DFT results

Compound	Symmetry	System	Functional	Remark	Result
YRu2CP	Cmcm	-	PBEsol	-	density of states N(E) averaged over approximately E_F ± 0.4 eV 0.361 states/eV per atom
Ga3In3P4Sb2	P1	neutral antimony interstitial, pure-element reservoirs, 36-atom supercell	MACE-MPA-0 (machine-learned potential)	-	formation energy 1.22 eV
Al3C	R-3m	silicon-on-aluminum substitution (12-fold site), on 1 of 21 sublattice sites	r2SCAN	-	substitution energy 0.30 eV
Al2Co5Ir	Amm2	neutral aluminum-on-cobalt antisite defect (site 1 of 3), pure-element reservoirs, 32-atom supercell	PBEsol	doubtful: the cells may differ in a second way, such as a distortion that only some of them made, so their differences needn't come from the stated change	formation energy -0.84 eV
AgCuIn2S2Te2	Fmm2	-	PET-MAD-S 1.6 (machine-learned potential)	-	E_f -0.46 eV/atom
Cr3Si-type Nb3Pt	-	palladium-on-niobium substitution, on 1 of 24 sublattice sites	r2SCAN	-	density of states N(E) averaged over approximately E_F ± 0.4 eV 0.929 states/eV per atom
Cl3CuFr	C2/c	-	PBEsol	-	highest spin moment of any atom 0.509 Bohr magnetons
Bi5S4SbTe5	Cm	two-dimensional crystal, 1L	LDA	-	m_e* 0.11 m_e